CH3CH2CH2CH2 on the Si/Ti-terminated C54 TiSi2(131) surface (a < b < c setting) by rev-vdW-DF2 → shortest bond from adsorbate C to surface Si 1.95 Å, shortest bond from adsorbate C to surface Ti 2.55 Å, shortest bond from adsorbate H to surface Ti 2.04 Å, longest C-C bond length within the adsorbate 1.54 Å